compound  space group  method  theoretical largest gap near E_F [eV]  theoretical HOMO-LUMO gap [eV]  maximum atom-resolved spin moment [Bohr magnetons]
SrAgCrSe3  P21/m, no. 11  B3LYP  1.366  1.366  3.123